DFT results

| Crystal | Space group | Case | Functional | Result |
|---|---|---|---|---|
| Al5GaTe6 | Cm | - | HSE06+D3(BJ) | calculated E_gap 2.1 eV |
| CaRu2Sb2 | I4/mmm | - | PET-OMat-S (machine-learned potential) | enthalpy of formation -0.3 eV atom⁻¹ |
| half-Heusler CuMgBi | - | at 3 gigapascals | GGA-PBEsol | calculated E_gap 0.0 eV |
| A15 Mo3Al | - | - | GGA-PBEsol | average DOS within approximately ±0.2 eV of the Fermi level 0.449 states/eV per atom; G_VRH 130.4 GPa; Young's modulus (Voigt–Reuss–Hill average) 331.4 GPa; elastic stiffness coefficient c11 461.9 GPa; elastic stiffness coefficient c12 129.8 GPa; elastic stiffness coefficient c44 110.9 GPa |
| Co3Al2Ge | Cmmm | on the lattice of Co3Ga2Ge | r²SCAN | average DOS within approximately ±0.2 eV of the Fermi level 0.320 states/eV per atom; spin polarization near the Fermi level 37.72 %; maximum atom-resolved spin moment 0.701 μB |
| Sc2InO | R-3m | - | WC | enthalpy of formation -1.8 eV atom⁻¹ |
| GeS2 | I-42d | +1.2% uniaxial strain along [110] | HSE | calculated smallest valence-to-conduction band gap at the same k-point 3.984 eV; strain energy 0.247 meV atom⁻¹; uniaxial stress σ (positive in tension) 0.299 GPa |
| Ni2Ta4S7O5 | Amm2 | - | r²SCAN | enthalpy of formation -1.5 eV atom⁻¹ |